DFT results

compound & symmetry & system & method & result \\
\hline
vanadium palladium sulfide (VPdS2) & P-6m2 & neutral Va_{S} defect, supercell of 36 atoms & TASK & density of states within about 0.4 eV of the Fermi level 0.587 states/eV per atom \\
Fe3Co3PdNi9 & Pm & neutral Co vacancy (next to 1 Co, 2 Fe, 7 Ni and 2 Pd), 32-atom cell & GGA-PBEsol & density of states within about 0.4 eV of the Fermi level 1.047 states/eV per atom; spin polarisation near the Fermi level -52.87 %; net spin moment of the cell 36.28 μB; largest spin moment on one atom 2.794 μB \\
TiMo4 intermetallic & R-3m & (0001) face, d_slab = 9.1 Å & DFT-LDA & density of states within about 0.2 eV of the Fermi level 0.803 states/eV per atom \\
Ir5Al6 intermetallic & C2/m & - & r2SCAN+SOC & density of states within about 0.4 eV of the Fermi level 0.243 states/eV per atom \\